First-principles data

Q: What does DFT-PBEsol give for ThTi2O6 [C2/c] (-0.5% uniaxial strain along [010])?
A: The lowest zone-center optical phonon frequency (negative if imaginary) is 82.89 cm⁻¹, the direction-averaged optical dielectric constant is 5.777 and the long-wavelength index of refraction (isotropic average) is 2.404.

Q: What does DFT-PBEsol give for CaLaSn6 [P4/mmm] (+2% biaxial strain in the (110) plane, other dimensions held)?
A: The average nearest-neighbor distance is 3.335 angstrom, the shortest Ca–neighbor distance in the first coordination shell is 3.335 angstrom and the longest Ca bond length in the first coordination shell is 3.401 angstrom.

Q: What does DFT-PBEsol give for BaCaZr2O6 [Amm2]?
A: The E_f is -3.3 eV per atom.

Q: What does DFT-PBE give for gamma-Sn3N4?
A: The Hill shear modulus is 93.64 GPa, the E_Hill is 228.6 GPa, the C11 is 217.9 GPa, the C12 is 95.58 GPa and the C44 is 124.6 GPa.
In the lab, it shows a shear modulus of 64 GPa (γ, spinel, nanoindentation).

Task: estimate the DFT-PBEsol result for Ta3NbC4 [Cmmm].
Answer: mean atomic volume 11 Å³ per atom

Task: estimate the DFT-PBE result for a sheet of TeMoO6.
Answer: E_f -1.2 eV per atom

Task: estimate the GFN1-xTB (tight binding) result for 8H-SiC (+2% biaxial strain in the (0001) plane).
Answer: energy difference ΔE with respect to the unstrained lattice 13.35 meV per atom and avg. in-plane stress (+ = tension) 9.180 GPa

Q: What does rigid-ion Morse (force field) give for BaSrZr2O6 [P4/mmm] (+1% biaxial strain in the (001) plane)?
A: The mean atomic volume is 15 Å³ per atom.